bare (110) face of molybdenum, reaction TiCl4 → TiCl2* + Cl* + Cl* (in which further bonds part too), 1.12 nm² periodic slab, gas held at 10 Pa by transition-state theory on optB88-vdW//r²SCAN+rVV10 (remark: r2SCAN+rVV10 missed its lab check on sticking probabilities; a higher saddle may lie on the way; an unconfirmed saddle; other bonds change too; the adsorbed molecule has a nearly broken bond; the product can fall back, so it assumes a further step that takes 1 s; the saddle may be that of another motion; with estimated vibrations) => log10(net TOF / s⁻¹) at 150 °C, without competing reactions 0.6, log10(net TOF / s⁻¹) at 250 °C, without competing reactions 0.4, log10(net TOF / s⁻¹) at 350 °C, without competing reactions 0.2, log10(net TOF / s⁻¹) at 450 °C, without competing reactions 0.1
wurtzite AlN with Mg on 25% of the cation sites and Hf on 25% of the cation sites, stress-free, one quasi-random Al24Mg12Hf12N48 cell by r²SCAN+rVV10 => effective coordination number of Al 3.9, mean bond length at Al sites 1.905 Å, effective coordination number of Mg 3.9, mean bond length at Mg sites 2.076 Å, effective coordination number of Hf 4.0, mean bond length at Hf sites 2.052 Å